Ta2FeIr3 (space group Cmmm) by DFT (PBEsol) => E_f -0.56 eV per atom
Pd2Ni2GeSi (space group P4mm) by RPA@r²SCAN => E_f -0.51 eV per atom
CoNi5Ti (space group I4mm) by PET-OMat-S (machine-learned potential) => E_f -0.07 eV per atom
La2SnI2 (space group R-3m) by LDA+SOC (remark: doubtful: it includes the strain energy of another functional's geometry) => E_f -1.36 eV per atom
Cu5Zn4In (space group P4/mmm) by r²SCAN+SOC (remark: doubtful: it includes the strain energy of another functional's geometry) => E_f -0.06 eV per atom
Ga2SnGeO7 (space group Cm) by r2SCAN meta-GGA => E_f -1.88 eV per atom
VMn2Sn (space group P4/mmm) by RPA@PBEsol (remark: doubtful: it includes the strain energy of another functional's geometry) => E_f -0.04 eV per atom
Ga5Al2As5Sb2 (space group R3m) by r2SCAN meta-GGA => E_f -0.39 eV per atom
KAuS2 (space group Cmcm) by r2SCAN meta-GGA => E_f -0.68 eV per atom
VRuIrSi3 (space group Pmm2) by DFT (PBEsol) => E_f -0.45 eV per atom
SrCaSnGeSe4 (space group P1) by DFT (PBEsol) (remark: doubtful: it relaxed to a cell whose proportions differ from the given one's by over 8%) => E_f -1.13 eV per atom
Zr2V2C3 (space group R3m) by r2SCAN meta-GGA => E_f -0.63 eV per atom